Simulation summary

PET-OMat-S (machine-learned potential) predicts that Br3In2K (No. 71) has a volume of 37.7 Å³ per atom.